Simulation summary

According to B3LYP-D4/C-PCM with no outer waters, aqueous-phase [CaBr(H2O)6]+ (seven-coordinate capped octahedral, singlet) has a bond length from Ca to Br of 3.067 Å, a shortest bond length from Ca to water of 2.402 Å and a longest bond length from Ca to water of 2.426 Å.